DFT (PBEsol) predicts that Ni replacing Cu at the Σ5 [001](210) symmetrical tilt boundary of fcc Cu (30-site bicrystal (narrowest width 3.6 Å, GBs 12 Å apart) with one Ni per 0.14 nm² of GB, stretched normal to the GB plane at 0 K with the lateral cell vectors frozen) (remark: not checked against measurements; the boundary hardly binds this guest, so it's unlikely to reach this coverage; usually a few % past an instability) has an ideal tensile strength (the highest normal stress) of 20.7 GPa.